HSE06 hybrid DFT run on interstitial C near the interface between nitrided SiO2 and the polar faces of 4H-SiC, 1.8 Å into the amorphous SiO2 from interface 1, the Si face, (0001), of 4H-SiC against nitrided SiO2, bonded to 1 C + 1 H at charge +2, bonded to 1 C + 2 Si at charge -2 (remark: one site in one model; its rebonding leaves an atom further out short of a bond; the defect moves or rebonds away from this site; not converged with the cell's size; this method missed its lab check) finished: thermodynamic charge-state transition energy (+2/0) measured from the valence band top of 4H-SiC = 0.59 eV, E_CBM − ε(+2/0) in 4H-SiC = 2.54 eV, +2/0 CTL referenced to the VBM of amorphous SiO2 = 3.13 eV, trap level (+2/0) below EC of a-SiO2 = 4.34 eV